Calculated properties

According to r2SCAN+rVV10, tetragonal CuInSe2 (110) covered by tetragonal InGaP2 (100) [zincblende (110)] has a separation work of 1.43 J/m², a shortest film–substrate distance of 2.23 Å and an interface dipole potential step ΔV of 0.0901 eV.
At the an estimate of the branch point (r2SCAN+rVV10) level, CaBaGeS4 (space group P21/m) shows an E_BP − E_VBM of 1.34 eV.
According to r2SCAN+rVV10 with HSE06 band edges, P-6m2 WN(0001) on Pca21 ZrO2(210) (remark: this method failed a lab check: a barrier's change between two metals on one substrate) has a barrier height Φ_Bn of 1.71 eV and a barrier height Φ_Bp of 3.79 eV.
According to r2SCAN+rVV10, tetragonal Rb2CaH4 (001) covered by fcc Au (100) (remark: this method failed a lab check: work of separation) has a separation work of 0.716 J/m².